Calculated properties

| Formula | Symmetry | Method | Elastic constant C44 [GPa] | Poisson's ratio (Hill average) | Vickers hardness (empirical estimate) [GPa] | Longitudinal speed of sound in a polycrystal [km/s] | Transverse speed of sound in a polycrystal [km/s] | Elastic Debye temperature [K] |
|---|---|---|---|---|---|---|---|---|
| InGaAlP3 | P3m1, no. 156 | PET-OMat-S (machine-learned potential) | 35.89 | 0.262 | 6.067 | 5.784 | 3.286 | 384.4 |